[r²SCAN+D4] Au₅Bi₂Sb₄ (P3̄m1), (101̄0) surface plane: surface energy = 0.52 J/m2
[r²SCAN+rVV10] BaLa₂Sr₂Te₆Y (R3̄m): K0 = 45 GPa
[r2SCAN meta-GGA] CoNiSi2 (Pmn21): modulus of rigidity = 92 GPa, Young's modulus of elasticity = 237 GPa
[r2SCAN meta-GGA] BeNi₄Ta (R3m), (112̄3) surface plane, spin-unpolarized: surface energy = 2.70 J/m2
[r²SCAN+U, at the ground state's structure] cubic Y2O3 (Ia-3): estimated energy of the trivalent cerium 5d state below the bottom of the conduction band = 0.72 eV
[r2SCAN meta-GGA] Ba₂O₉Sr₃ (C2/m): separation between the STH level and the top of the valence band = 2.31 eV, STH binding energy = 0.98 eV
[r2SCAN meta-GGA] GeSiTi (Cmcm), (021) surface plane: work function = 4.69 eV
[r²SCAN+rVV10] CsLa₃Te₄ (R3̄m): magnetization M = 0.00 μ_B/atom
[r2SCAN meta-GGA] O₇Sn₃Zn (P2/m), (001) surface plane (remark: may be polar): surface energy = 1.21 J/m2
[r2SCAN meta-GGA] cubic perovskite lead(II) zirconate, (100) surface plane: surface energy = 0.67 J/m2
[B3LYP] Mg₂O₄Pt (Imma): atomic volume = 11.3 Å3/atom
[r²SCAN+rVV10] ClCu₂NaP₂Se₂Si₄Zr₄ (I4/mmm): formation energy per atom = -1.10 eV/atom
[r²SCAN+rVV10] AgCs₂S₃TeV (Cc): computed VBM–CBM gap = 1.26 eV
[r2SCAN meta-GGA] CHfNZr (P4/mmm): formation energy per atom = -1.55 eV/atom
[r²SCAN+rVV10] gadolinium sesquioxide (Gd₂O₃) (P6₃mc): ρ_calc = 8.53 g/cm^3, energy relative to competing phases = 89 meV/atom, atomisation energy per atom = 7.10 eV/atom [experiment: Gd2O3 (cubic D5_3, Ia-3): density = 7.407 g/cm³]
[the study of a defect in DD-RSH-CAM (with r²SCAN+rVV10's lattice and size correction)] wurtzite beryllium telluride, hydrogen interstitial: donor level below the CBM (DD-RSH-CAM) = 2.33 eV, acceptor charge transition level (CTL) of the defect above EV in DD-RSH-CAM = 0.80 eV, depth of the deepest CTL from the closest band edge (DD-RSH-CAM functional) = 0.80 eV, formation energy of interstitial H⁺ with the Fermi level at the valence band maximum (DD-RSH-CAM, H₂ gas reference) = 1.64 eV
[r2SCAN meta-GGA] Cu₃Li (P6₃/mmc), (101̄2) surface plane: surface energy = 1.31 J/m2
[r2SCAN meta-GGA] Mn₃Nb₈O₁₆ (P1̄), neutral vacant oxygen site: net magnetic moment of the vacancy supercell relative to the pristine supercell = 0.00 μ_B
[r²SCAN+U+rVV10] Cu₃O₄Rb (P4/mmm), (001) surface plane (remark: may be polar): surface energy = 0.58 J/m2
[r2SCAN meta-GGA] Ca₂Ge₃Ir₄Si₃Y₄ (Cm): atomic volume = 19.7 Å3/atom
[r2SCAN meta-GGA] Al₆Co₈NaSi₂Sr₂ (P4/mmm) (remark: the magnetic order is undecided): largest atomic magnetic moment = 0.60 μ_B, magnetization = 0.01 T, absolute DOS spin polarization at EF = 14 %, min(E_non-FM) − EFM = -4 meV per magnetic atom
[r²SCAN+rVV10] Hg₂MgSe₃ (Imm2): formation energy per atom = -0.62 eV/atom
[r²SCAN+rVV10] CsInLa₄Te₄ (R3̄m), (0001) surface plane: surface energy = 0.43 J/m2
[r2SCAN meta-GGA] Gd2Mn2O7 (Fd-3m): ρ_calc = 7.15 g/cm^3, energy relative to competing phases = -40 meV/atom, atomisation energy per atom = 6.00 eV/atom